{"formula": "reaction SiCl* + H* → HCl* + Si* on Si-terminated tetragonal MoSi2(112) precovered with 7.3 Si per nm²", "case": "1.24 nm² cell", "xc": "rev-vdW-DF2", "remark": "not checked against measurements; the surface itself rearranges; the layer rearranges into a lower form than its reference; the search may have missed a lower arrangement of the layer", "surface reaction energy ΔE, each adsorbate in its own cell [eV]": 1.37}